Calculated properties

Q: What does r²SCAN+rVV10 give for the reaction Hf(NMe2)4 → Hf(NMe2)3* + NMe2* (Hf(NMe2)4 = tetrakis(dimethylamido)hafnium) on hydroxylated h-La₂O₃(0001) with 10.0 OH nm⁻² (1.20 nm² surface unit cell) (remark: this method missed its lab check on barriers; a lower path may exist; includes a rearrangement of the surface; the slab has a lower form; the surface has many forms, and lower ones may exist)?
A: The activation barrier (from the adsorbed state) is 1.32 eV.

Q: What does HSE06-D3(BJ)//r²SCAN+rVV10 give for the reaction O-H* + Si3H8 → O-SiH(SiH3)2* + H2 on amorphous HfO2 with 6.7 OH per nm² (1.19 nm² cell) (remark: r2SCAN+rVV10 missed its lab check on barriers; one patch of a glass that a learned potential made)?
A: The activation barrier (from the adsorbed state) is 1.12 eV and the transition-state energy (relative to the separated reactants) is 0.08 eV.

Task: estimate the optB88-vdW//r²SCAN+rVV10 result for the reaction MoOCl4 → MoOCl3* + Cl* on clean distorted cubic-phase TaN(100) (1.54 nm² surface unit cell) (remark: r2SCAN+rVV10 missed its lab check on barriers; a bond of the adsorbed molecule is much longer than in the gas; a structure isn't fully relaxed; its electronic state is in doubt; other bonds change too; the ideal slab's distortion is peculiar to this cell).
Answer: activation barrier (from the adsorbed state) 0.37 eV

Task: estimate the HSE06-D3(BJ)//r²SCAN+rVV10 result for the reaction Ge-H* + MoOCl4 → Ge-MoOCl3* + HCl on Si₀.₅Ge₀.₅(100) with OH on the Si end and H on the Ge end of each dimer, placed on alternate sides of the row (1.22 nm² surface unit cell) (remark: r2SCAN+rVV10 missed its lab check on barriers; an electron probably moves on adsorption; one random arrangement of the alloy).
Answer: activation barrier (from the adsorbed state) 1.00 eV

Task: estimate the optB88-vdW//r²SCAN+rVV10 result for the reaction Ru(PhEt)(Et-chd·H)* + H2 → Ru(Et-chd·H)(H2)* + PhEt (with the co-reactant's H-H bond parted) on O-Ru(PhEt)(Et-chd·H)* on a-TiO₂ (4.1 OH per nm²), formed by reaction of Ru(PhEt)(Et-chd) with O-H* (1.46 nm² surface unit cell) (remark: not checked against measurements; a lower path may exist; an approximate top, which may be no true saddle; one patch of a glass that a learned potential made; the precursor's own reaction is doubtful).
Answer: activation barrier (from the adsorbed state) 1.18 eV and transition-state energy (relative to the separated reactants) 1.04 eV

Q: What does r²SCAN+rVV10 give for the reaction O-H* + Ir(MeCp)(chd) → O-Ir(MeCp)(chd·H)* (Ir(MeCp)(chd) = (1,3-cyclohexadiene)(methylcyclopentadienyl)iridium) on SiOCH model surface of methylated a-SiO₂ (2.8 Si-CH₃/nm², 1.4 OH/nm²) (1.45 nm² surface unit cell) (remark: this method missed its lab check on barriers; one patch of a glass that a learned potential made; the slab may have a lower form)?
A: The activation barrier (from the adsorbed state) is 1.40 eV and the transition-state energy (relative to the separated reactants) is 0.59 eV.

Task: estimate the optB88-vdW//r²SCAN+rVV10 result for the reaction Mn(EtCp)2 → C14H17Mn* + H* (by C-H scission; Mn(EtCp)2 = bis(ethylcyclopentadienyl)manganese) on bare Ru(0001) (1.01 nm² cell) (remark: r2SCAN+rVV10 missed its lab check on barriers; crowded by its periodic images; the adsorbed molecule has a nearly broken bond).
Answer: activation barrier (from the adsorbed state) 0.31 eV

Task: estimate the rev-vdW-DF2//r²SCAN+rVV10 result for the reaction C6H18NSi2* → CH2* + C5H16NSi2* at a full inhibitor layer of hexamethyldisilazane (bound by SiMe3(NHSiMe3) → Si2C6H18N* + ½ H2; 2.0 per nm²) on bare W(110) (1.48 nm² cell) (remark: r2SCAN+rVV10 missed its lab check on layers' densities and losses; some of the layer's molecules broke further as it was packed).
Answer: activation barrier 0.16 eV

Q: What does RPBE//r²SCAN+rVV10 give for the reaction Ru(C6H6)(chd) → C12H13Ru* + H* (by C-H scission; Ru(C6H6)(chd) = (benzene)(1,3-cyclohexadiene)ruthenium) on H/O/TiN(111) with a full O layer on the next-layer N sites and an H:O ratio of 1:3, H sitting on O (0.93 nm² surface unit cell) (remark: r2SCAN+rVV10 missed its lab check on barriers; a higher saddle may lie on the way; a structure isn't fully relaxed; other bonds change too)?
A: The activation barrier (from the adsorbed state) is 3.60 eV and the transition-state energy (relative to the separated reactants) is 3.79 eV.

Q: What does rev-vdW-DF2//r²SCAN+rVV10 give for the reaction C8H18O3P* + H* → C8H18 + HO3P* at a full inhibitor layer of octylphosphonic acid (bound by OctPO3H2 + NH2* → PC8H18O3* + NH3; 4.3 per nm²) on amorphous Si₃N₄ with 4.3×10¹⁴ cm⁻² NH₂ and 4.3×10¹⁴ cm⁻² NH (1.16 nm² surface unit cell) (remark: r2SCAN+rVV10 missed its lab check on layers' densities and losses; its edge-sharing tetrahedra may be unusually reactive; one patch of a glass that a learned potential made; the slab has a lower form)?
A: The activation barrier is 2.78 eV.

Task: estimate the r²SCAN+rVV10 result for the reaction Ru(dmbd)(CO)2* + H2 → RuH(CO)2(dmbd·H)* on amorphous MoO3 with 4.1 OH per nm² (a model of molybdenum's native oxide), carrying the product of Ru(dmbd)(CO)3 → Ru(dmbd)(CO)2* + CO (1.46 nm² cell) (remark: not checked against measurements; from a constrained structure, not a true saddle; its electronic state is in doubt; one patch of a glass that a learned potential made; the precursor's own reaction is doubtful).
Answer: activation barrier (from the adsorbed state) 0.76 eV and transition-state energy (relative to the separated reactants) 0.62 eV

Q: What does r²SCAN+rVV10 give for the reaction O-H* + ZnEt2 → O-ZnEt* + C2H6 (ZnEt2 = diethylzinc) at a full inhibitor layer of aniline (bound by aniline + OH* → C6H6N* + H2O; 4.5 per nm²), less one molecule per cell, on amorphous Al2O3 with 7.2 OH per nm² (1.11 nm² cell) (remark: not checked against measurements; crowded by its periodic images; one patch of a glass that a learned potential made; the slab has a lower form)?
A: The activation barrier (from the adsorbed state) is 0.84 eV.

Task: estimate the RPBE//r²SCAN+rVV10 result for the reaction C5H14NSi* + H2O → SiMe3(NMe2) + OH* at a full inhibitor layer of (dimethylamino)trimethylsilane (bound by SiMe3(NMe2) → SiC5H14N* + ½ H2; 2.0 per nm²) on Co (0001), bare (1.47 nm² surface unit cell) (remark: r2SCAN+rVV10 missed its lab check on layers' densities and losses).
Answer: activation barrier (from the adsorbed state) 1.10 eV, transition-state energy (relative to the separated reactants) 1.11 eV, largest barrier from a minimum on the path itself 0.88 eV, reaction energy (from the separated reactants to the adsorbed products) -0.70 eV, reaction energy (from the separated reactants to the separated products) -1.42 eV and desorption energy of the gaseous product -0.73 eV

Q: What does optB88-vdW//r²SCAN+rVV10 give for the reaction Mo(CO)6 → Mo(CO)5* + CO* (and then CO leaves to the gas) on Cl-covered Cu(100) (θ = 0.5 ML, fourfold hollow, c(2×2)) (1.01 nm² surface unit cell) (remark: r2SCAN+rVV10 missed its lab check on barriers)?
A: The activation barrier (from the adsorbed state) is 1.39 eV and the transition-state energy (relative to the separated reactants) is 0.90 eV.

Task: estimate the r²SCAN+rVV10 result for the reaction Ru(tmm)(CO)3 → Ru(tmm)(CO)2* + CO (Ru(tmm)(CO)3 = tricarbonyl(trimethylenemethane)ruthenium) on GaN(0001), with OH on three in four of the top Ga atoms and H2O on the rest (1.05 nm² cell) (remark: this method missed its lab check on barriers; the polar slab has an unscreened field; the slab has a lower form).
Answer: activation barrier (from the adsorbed state) 1.71 eV and transition-state energy (relative to the separated reactants) 1.18 eV

Q: What does HSE06-D3(BJ)//r²SCAN+rVV10 give for the reaction O-H* + Ru(EtCp)(dmpd) → O-Ru(dmpd)* + EtCpH (Ru(EtCp)(dmpd) = (2,4-dimethylpentadienyl)(ethylcyclopentadienyl)ruthenium) on hydroxylated (1̄11) surface of monoclinic ZrO₂, with 4.5 bridging OH groups per nm² (1.33 nm² surface unit cell) (remark: r2SCAN+rVV10 missed its lab check on barriers; crowded by its periodic images)?
A: The activation barrier (from the adsorbed state) is 1.89 eV and the transition-state energy (relative to the separated reactants) is 0.64 eV.

Q: What does r²SCAN+rVV10 give for the reaction Si-H* + MoCl5 → Si-Cl* + MoHCl4 at a full inhibitor layer of (dimethylamino)trimethylsilane (bound by SiMe3(NMe2) + H* → SiC3H9* + C2H7N; 3.4 per nm²), less one molecule per cell, on (2×1)-reconstructed Si(100) with each dimer capped by one OH and one H (OH groups all on the same side of the row) (1.18 nm² surface unit cell) (remark: not checked against measurements; an electron may have moved between the precursor and the surface; an unconfirmed saddle)?
A: The activation barrier (from the adsorbed state) is 1.52 eV.

Task: estimate the r²SCAN+rVV10 result for the reaction C4H9S* → C4H9* + S* at a full inhibitor layer of butanethiol (bound by BuSH → C4H9S* + H*; 5.1 per nm²) on clean C54-TiSi₂(001) surface (1.57 nm² surface unit cell) (remark: this method missed its lab check on layers' densities and losses; the slab has a lower form).
Answer: activation barrier 0.97 eV

Task: estimate the optB88-vdW//r²SCAN+rVV10 result for the reaction Ru(cymene)(chd·H)* + H2 → RuH(cymene)* + chd·H2 on amorphous Ta2O5 with 4.7 OH per nm², carrying the product of O-H* + Ru(cymene)(chd) → O-Ru(cymene)(chd·H)* (1.27 nm² cell) (remark: not checked against measurements; a higher saddle may lie on the way; a lower path may exist; one patch of a glass that a learned potential made; other bonds change too; the saddle may be that of another motion; the slab has a lower form).
Answer: activation barrier (from the adsorbed state) 1.07 eV, transition-state energy (relative to the separated reactants) 0.91 eV and largest barrier from a minimum on the path itself 1.11 eV

Q: What does optB88-vdW//r²SCAN+rVV10 give for the reaction Ru(EtCp)* + H2 → RuH(EtCp)* + H* (with that H on an atom that held the fragment) on amorphous WO3 with 4.1 OH per nm² (a model of tungsten's native oxide), carrying the product of O-H* + Ru(EtCp)(dmpd) → O-Ru(EtCp)* + Hdmpd (1.46 nm² surface unit cell) (remark: not checked against measurements; one patch of a glass that a learned potential made; the adsorbed and transition states count from slightly different forms of the surface; the precursor's own reaction is doubtful; the reference surface relaxed to a lower form)?
A: The activation barrier (from the adsorbed state) is 1.26 eV.

Task: estimate the rev-vdW-DF2//r²SCAN+rVV10 result for the reaction AlMe2(OiPr) → C5H12AlO* + H* (by C-H scission; AlMe2(OiPr) = isopropoxodimethylaluminium) on disordered RuO2 layer on Ru(0001), with 3.8 OH per nm² (a model of ruthenium's native oxide) (1.57 nm² cell) (remark: r2SCAN+rVV10 missed its lab check on barriers; a lower, reacted state exists; its electronic state is in doubt; one patch of a glass that a learned potential made; other bonds change too; the adsorbed molecule has a nearly broken bond; the reference surface relaxed to a lower form).
Answer: activation barrier (from the adsorbed state) 2.00 eV

Task: estimate the rev-vdW-DF2//r²SCAN+rVV10 result for the reaction Hf(NEtMe)4 → Hf(NEtMe)3* + NEtMe* (with further changes of bonds; Hf(NEtMe)4 = tetrakis(ethylmethylamido)hafnium) on NiSi(010) (bare, space group Pnma, shortest axis b) (2.26 nm² surface unit cell) (remark: r2SCAN+rVV10 missed its lab check on barriers; other bonds change too; the saddle may be that of another motion; the slab has a lower form).
Answer: activation barrier (from the adsorbed state) 1.22 eV and transition-state energy (relative to the separated reactants) -1.32 eV

Q: What does r²SCAN+rVV10 give for the reaction O-H* + MoF6 → O-MoF5* + HF (with that O pulled off the surface in the product's settled form) on amorphous InGaZnO4 with 6.9 OH per nm² (1.16 nm² cell) (remark: this method missed its lab check on barriers; a lower, reacted state exists; includes a rearrangement of the surface; one patch of a glass that a learned potential made; other bonds change too; the slab has a lower form)?
A: The activation barrier (from the adsorbed state) is 1.30 eV.